1. second transition state in the aqueous cleavage of the Si-O bond of Si(OH)2-O in the ring Si(OH)2O(SiH2O)4 (a cluster model of SiO2) by HO2⁻ (keeping its O-O bond), 3 further explicit waters, etchant at 1 mol/L, associative path; at this point: Si-O breaks: B3LYP-D4/C-PCM Si-O bond distance (bond to the leaving group) 2.375 Å, absolute value of the imaginary frequency 181 cm^-1
2. first transition state in the aqueous cleavage of the Si-O bond of Si(NH2)2(OH)-OSiH3 (a cluster model of silicon oxynitride) by H2PO4⁻, 3 further explicit waters, etchant at 1 mol/L, associative path; at this point: Si-O forms and H transfer: B3LYP-D4/C-PCM Si-O bond distance (bond to the leaving group) 1.643 Å, absolute value of the imaginary frequency 123 cm^-1, incipient Si–O bond length 2.414 Å, angle between the forming bond and the leaving-group bond 81 deg